Simulation summary

Within r2SCAN+rVV10, NaH(100) (Fm-3m) grown on Ge(110) (Fd-3m), coincidence cell 2 is found to have a work of separation per unit area of 0.669 J m⁻², a shortest film–substrate distance of 1.57 Å and an interface dipole barrier of -1.52 eV.
Ag(111) (Fm-3m) grown on CaBr2(110) (Pnnm) was studied in r2SCAN+rVV10 (remark: this method failed a lab check: work of separation), where its work of separation per unit area equals 0.346 J m⁻².
ZrO2(001) (P42/nmc) grown on Sc2O3(100) (Ia-3) was studied in r2SCAN+rVV10, where its work of separation per unit area equals 1.89 J m⁻², its shortest film–substrate distance equals 2.12 Å and its interface dipole barrier equals 0.487 eV.
Si(110) (Fd-3m) grown on BeTe(110) (F-43m) was studied in r2SCAN+rVV10, where its work of separation per unit area equals 1.82 J m⁻², its shortest film–substrate distance equals 2.22 Å and its interface dipole barrier equals 0.611 eV.
Within r2SCAN+rVV10, Al2O3(01-12) (R-3c) grown on Ca2Si(001) (Pnma) is found to have a work of separation per unit area of 1.14 J m⁻², a shortest film–substrate distance of 2.32 Å and an interface dipole barrier of 0.372 eV.
FeSe2(101) (Pnnm) grown on GeO2(110) (P42/mnm) was studied in r2SCAN+rVV10, where its work of separation per unit area equals 0.411 J m⁻², its shortest film–substrate distance equals 2.29 Å and its interface dipole barrier equals -0.610 eV.
Within r2SCAN+rVV10, Ta(110) (Im-3m) grown on ThRh3(110) (Pm-3m) is found to have a work of separation per unit area of 5.26 J m⁻², a shortest film–substrate distance of 2.49 Å and a contact potential difference of 0.604 eV.
AlInAs2(100) (P-4m2) [zincblende (110)] grown on LaLuO3(001) (Pnma), coincidence cell 2 was studied in r2SCAN+rVV10, where its work of separation per unit area equals 2.03 J m⁻², its shortest film–substrate distance equals 1.77 Å and its interface dipole barrier equals 2.02 eV.
Within r2SCAN+rVV10, the interface between Ca(111) and rock salt-structured ZrC(001) is found to have an interface separation energy of 1.69 J m⁻², a work of adhesion (capped at twice the metal surface energy) of 1.12 J m⁻², a contact angle (CA) of 0 deg and an interface distance d_int of 2.43 Å.
Ba2PbO4(001) (I4/mmm) grown on BaZrO3(100) (Pm-3m) was studied in r2SCAN+rVV10, where its work of separation per unit area equals 2.67 J m⁻², its shortest film–substrate distance equals 2.08 Å and its interface dipole barrier equals -1.52 eV.
Within r2SCAN+rVV10, Ge(110) (Fd-3m) grown on AlP(110) (F-43m) is found to have a work of separation per unit area of 2.26 J m⁻², a shortest film–substrate distance of 2.36 Å and an interface dipole barrier of 0.353 eV.
YNiSb(100) (F-43m) grown on FeF2(001) (P42/mnm) was studied in r2SCAN+rVV10, where its work of separation per unit area equals 1.72 J m⁻², its shortest film–substrate distance equals 2.35 Å and its interface dipole barrier equals 0.323 eV.